[r2SCAN] scandium aluminum nitride (Sc7AlN8) (Pmmm), neutral N-site vacancy (V_N) (site 3 of 4), 32-site supercell: mean outward shift of the defect site's first shell of neighbours = 0.068 Å, largest shift of a host atom = 0.084 Å
[r2SCAN] KMnCO3F (P-6c2), neutral K vacancy, 42-atom cell (remark: not the ground state): mean outward shift of the defect site's first shell of neighbours = 0.095 Å, largest shift of a host atom = 0.109 Å